First-principles data

Crystal	Space group	Method	Result
Zr3Ni2PtZn3	P-62m	DFT (r2SCAN)	Zr 4d partial density of states at the Fermi level per eV per Zr atom 0.93; Ni 3d partial density of states at the Fermi level per eV per Ni atom 0.38; Pt 5d partial density of states at the Fermi level per eV per Pt atom 0.18; Zn 3d partial density of states at the Fermi level per eV per Zn atom 0.012
Li3CrO4Cl	P4/nmm	DFT (r2SCAN)	electron effective mass m* 4.20 m₀